DFT results

compound, case, theory, result
AlH(CH3) on Al/Rh-terminated RhAl(110) with 5.9 preadsorbed Cl atoms/nm², in-plane cell area 1.01 nm², rev-vdW-DF2, nearest-neighbour Al_ads–Rh_surf distance 2.54 Å; shortest Al(adsorbate)–Al(surface) bond length 2.89 Å; nearest-neighbour H_ads–Rh_surf distance 1.65 Å; d(Al–C) in the adsorbate 1.95 Å; d(C–H) in the adsorbate 1.10 Å; d(Al–H) in the adsorbate 1.93 Å
Al(hfac)(CH3) adsorbed on Rh(100), hfac: hexafluoroacetylacetonate, rev-vdW-DF2, nearest-neighbour Al_ads–Rh_surf distance 2.59 Å; nearest-neighbour O_ads–Rh_surf distance 2.17 Å; nearest-neighbour C_ads–Rh_surf distance 2.10 Å; d(Al–C) in the adsorbate 1.95 Å; d(Al–O) in the adsorbate 1.86 Å; d(O–C) in the adsorbate 1.38 Å